Calculations on an In atom (bonded to 5 O at 2.06 to 2.36 Å) in low-density amorphous InGaZnO4 (5.53 g/cm³) (undefected host, quenched structure no. 8) with HSE06 on r2SCAN geometries (remark: such values missed their lab check, which had only other elements; a learned potential made the glass) yield a ¹¹⁵In NQCC (C_Q) of 495 MHz.